clean silicon (001) surface with a 2×1 reconstruction, reaction SbH3(g) → SbH2* + H* (dissociative adsorption) at neighbouring atoms of two dimers in one row (bare Si and bare Si), A = 2.36 nm² per surface cell
functional: rev-vdW-DF2//r2SCAN+rVV10
remark: not checked against measurements
energy of adsorption before reaction, with negative values for bound states: -0.61 eV

F-terminated α-cristobalite SiO2(101) (4.9 F nm⁻²), etch step (*O)SiF3 + HF(g) → *OH + SiF4(g) (HF breaking the last Si-O back bond; once the site has reacted with 2 HF), simulation cell of 1.63 nm²
functional: HSE06-D3(BJ)//r2SCAN+rVV10 with a CCSD(T) cluster correction
remark: not checked against measurements
energy change on adsorption of the intact reactant (negative if bound): -0.32 eV
overall reaction energy (isolated reactants to isolated products): -0.04 eV
ΔE (separated reactants → adsorbed products): -0.41 eV
desorption energy of the gas-phase product: 0.37 eV